Calculations on a Si dangling bond (backed by three Si, a model of the Pb1 centre) (charge 0; spin moment 1 μB; 0.6 Å into the Si from the interface; nearest its centre are Si at 0.0 Å, Si at 2.3 Å and Si at 2.3 Å) in a stack of nitrided SiO₂/Si(001) with PBEsol on HSE06 geometries (remark: atoms' shifts narrowly missed their lab check; one small model of the interface) yield an initial-state Si 2p binding-energy shift caused by the defect (one atom 0.0 Å from the defect's centre) of 0.17 eV, an initial-state Si 2p binding-energy shift caused by the defect (mean over 2 atoms 2.3 Å from the defect's centre) of 0.04 eV, an initial-state Si 2p binding-energy shift caused by the defect (one atom 2.4 Å from the defect's centre) of 0.01 eV, an initial-state O 1s binding-energy shift caused by the defect (one atom 3.2 Å from the defect's centre) of -0.01 eV, an initial-state O 1s binding-energy shift caused by the defect (one atom 3.3 Å from the defect's centre) of 0.00 eV and an initial-state O 1s binding-energy shift caused by the defect (one atom 3.4 Å from the defect's centre) of 0.00 eV.